First-principles data

Within r2SCAN with HSE06's shift, melt-quenched amorphous Al$_2$O$_3$–SiO$_2$–BaO (36.1 mol% Al$_2$O$_3$, 36.7 mol% SiO$_2$, 27.2 mol% BaO) (remark: a learned potential made the glass) is found to have a calculated Tauc gap of 5.90 eV and an index of refraction (n) for 633 nm light of 1.619.
a-W$_{69}$Zr$_{31}$ (at.%) was studied in r2SCAN meta-GGA (remark: a learned potential made the glass), where its density equals 13.96 g/cc, its average coordination number Z equals 12.7, its average bond distance equals 2.986 Å and its energy of formation from the elements equals 0.295 eV atom⁻¹.
melt-quenched amorphous MgO–HfO$_2$–Al$_2$O$_3$ (54.1 mol% MgO, 37.8 mol% HfO$_2$, 8.1 mol% Al$_2$O$_3$) was studied in r2SCAN+rVV10 (remark: a learned potential made the glass), where its density equals 5.949 g/cc, its modulus of elasticity equals 137 GPa, its mean cationic coordination number ⟨CN⟩ equals 5.28, its average bond distance equals 2.031 Å and its energy of formation from the elements equals -3.30 eV atom⁻¹.
amorphous Ge22In17Te61 was studied in r2SCAN with HSE06's shift (remark: a learned potential made the glass), where its index of refraction (n) for 1550 nm light equals 4.312.
Within r2SCAN with HSE06's shift, melt-quenched amorphous Y$_2$O$_3$–SiO$_2$ (41.8 mol% Y$_2$O$_3$, 58.2 mol% SiO$_2$) (remark: a learned potential made the glass) is found to have a calculated Tauc gap of 6.02 eV and an index of refraction (n) for 633 nm light of 1.811.
Within r2SCAN with HSE06's shift, melt-quenched amorphous SiO$_2$–B$_2$O$_3$–Al$_2$O$_3$ (75 mol% SiO$_2$, 13.8 mol% B$_2$O$_3$, 11.2 mol% Al$_2$O$_3$) (remark: a learned potential made the glass) is found to have a calculated Tauc gap of 7.26 eV and an index of refraction (n) for 633 nm light of 1.480.
melt-quenched amorphous HfO$_2$–SiO$_2$–ZrO$_2$ (53 mol% HfO$_2$, 40 mol% SiO$_2$, 7 mol% ZrO$_2$) was studied in r2SCAN meta-GGA (remark: a learned potential made the glass), where its dielectric constant κ (static) equals 12.6.
Within r2SCAN with HSE06's shift, melt-quenched amorphous In$_{17}$Sb$_{26}$Te$_{30}$Se$_{27}$ (at.%) (remark: a learned potential made the glass) is found to have an index of refraction (n) for 1550 nm light of 3.872.
Within r2SCAN meta-GGA, amorphous Ge30As24Se31Te15 (remark: a learned potential made the glass) is found to have a dielectric constant κ (static) of 16.9.
melt-quenched amorphous La$_2$O$_3$–MgO–HfO$_2$–ZrO$_2$ (49.3 mol% La$_2$O$_3$, 26.9 mol% MgO, 16.4 mol% HfO$_2$, 7.5 mol% ZrO$_2$) was studied in r2SCAN+rVV10 (remark: a learned potential made the glass), where its density equals 6.296 g/cc, its modulus of elasticity equals 95.7 GPa, its mean cationic coordination number ⟨CN⟩ equals 6.27, its average bond distance equals 2.356 Å and its energy of formation from the elements equals -3.57 eV atom⁻¹.
Within r2SCAN with HSE06's shift, melt-quenched amorphous SnO$_2$–Al$_2$O$_3$–In$_2$O$_3$ (72.6 mol% SnO$_2$, 22.3 mol% Al$_2$O$_3$, 5.1 mol% In$_2$O$_3$) (remark: a learned potential made the glass) is found to have a calculated Tauc gap of 2.86 eV and an index of refraction (n) for 633 nm light of 1.949.
Within r2SCAN+rVV10, amorphous Hf42La30Al28 oxide (remark: a learned potential made the glass) is found to have a density of 6.784 g/cc, a modulus of elasticity of 111 GPa, a mean cationic coordination number ⟨CN⟩ of 5.94, an average bond distance of 2.181 Å and an energy of formation from the elements of -3.62 eV atom⁻¹.
amorphous Ge44Si23Te20Se13 was studied in r2SCAN+rVV10 (remark: a learned potential made the glass), where its density equals 4.673 g/cc, its modulus of elasticity equals 51.6 GPa, its average coordination number Z equals 3.36, its average bond distance equals 2.489 Å and its energy of formation from the elements equals 0.0567 eV atom⁻¹.
melt-quenched amorphous HfO$_2$–Nb$_2$O$_5$–Al$_2$O$_3$ (76.5 mol% HfO$_2$, 12.3 mol% Nb$_2$O$_5$, 11.1 mol% Al$_2$O$_3$) was studied in r2SCAN+rVV10 (remark: a learned potential made the glass), where its density equals 7.659 g/cc, its modulus of elasticity equals 137 GPa, its mean cationic coordination number ⟨CN⟩ equals 6.13, its average bond distance equals 2.048 Å and its energy of formation from the elements equals -3.45 eV atom⁻¹.
Within r2SCAN meta-GGA, melt-quenched amorphous Ga$_2$O$_3$-In$_2$O$_3$ (molar ratio 68:32) (remark: a learned potential made the glass) is found to have a dielectric constant κ (static) of 13.6.
Within r2SCAN with HSE06's shift, melt-quenched amorphous As$_{46}$Se$_{54}$ (at.%) (remark: a learned potential made the glass; this method failed a lab check: Tauc gap, between like materials) is found to have a calculated Tauc gap of 1.49 eV.